When HfTiTe4 (Imma) is calculated with PET-OMat-S (machine-learned potential) (remark: doubtful: it includes the strain energy of another functional's geometry), the energy relative to the P2/c structure is 28.71 meV/atom.